TaWMoP3 [Amm2, No. 38] was studied in DFT-r2SCAN, where its lattice constant a equals 3.219 Å, its lattice constant b equals 3.265 Å, its lattice constant c equals 17.01 Å, its density equals 10.29 g/cm³ and its mean distance to the nearest neighbour equals 2.474 Å.